Computed values

1. Hf2GeN [No. 194]: GGA-PBEsol bulk modulus 183 GPa
2. Na2Mg(SO3)2·2H2O [P-1], scheme: MBD-FI, parts: layers: HSE06+MBD-FI (on r2SCAN+rVV10's structures) (remark: unreliable with an alkali metal) exfoliation energy E_exf from HSE06 with the MBD-FI dispersion correction 35.0 meV/Å^2
3. La2Te2S [No. 62]: r2SCAN+rVV10 hydrogenic donor binding energy 28.8 meV, effective donor Bohr radius a_D 13.9 Å, static dielectric constant for point-charge screening 17.9
4. ε-Ag2V4O11: r²SCAN formation energy from the elements -2.13 eV atom⁻¹